Calculated properties

bilayer of a-ZrO2 on top of a-Al2O3, Al atom (bonded to 5 O at 1.83 to 1.95 Å; 1.6 Å from the defect's centre; 0.1 Å into the amorphous ZrO2 from the interface) at an O vacancy (charge +2; 1.7 Å into the amorphous ZrO2 from the interface) in a stack | PBEsol ΔSCF on HSE06 geometries (remark: atoms' shifts narrowly missed their lab check; one small model of the interface; includes a wider rearrangement of the stack; the frozen core made Al's shifts 12% off in test molecules) | Al 2p chemical shift relative to the same atom in the absence of the defect: 0.21 eV | initial-state component of the Al 2p CLS vs. the same atom in the defect-free cell: 0.20 eV | final-state contribution to the Al 2p core-level shift relative to the same atom without the defect: 0.01 eV
N_O defect in a-In-Ga-Zn-O with a cation ratio of In:Ga:Zn = 4:1:1, O site, d(Ga–O) = 1.85, 1.87 Å and d(In–O) = 2.13 Å in the defect-free cell | DD-PBE0 (remark: a learned potential made the glass; not checked against measurements, and a related check on crystals missed; a single hole may be bound too weakly; one site in one model) | U_eff: 0.83 eV
amorphous indium gallium zinc oxide with an atomic ratio of In:Ga:Zn = 2:1:1, O atom (bonded to 3 In and 1 Zn at 2.01 to 2.21 Å), non-defective cell, melt-quench realization 3 | r2SCAN meta-GGA (remark: such values missed their lab check; a learned potential made the glass) | ¹⁷O NMR quadrupolar coupling parameter C_Q: 4.27 MHz | quadrupole asymmetry parameter η: 0.07
amorphous InGaZnO4, Ga atom (neighbours O at 1.83, 1.85, 1.85 and 1.92 Å; nearest metal Zn at 3.05 Å; 3.78 Å from the defect) at an O vacancy (charge +2; the missing O was bonded to 2 In, 1 Ga and 1 Zn; nearest metals Ga at 2.1 Å, In at 2.4 Å, Zn at 2.6 Å, In at 2.8 Å and Zn at 3.2 Å) | r2SCAN meta-GGA (remark: not checked against measurements; a learned potential made the glass; includes a lasting rearrangement of the glass; without the cell's charged background, about 0.2 eV higher per unit of positive charge; with the core hole its sign may differ) | initial-state contribution to the Ga 1s binding energy shift from the average over Ga atoms in the defect-free film: 0.29 eV | defect-induced initial-state shift in the Ga 1s binding energy of the same atom: 0.35 eV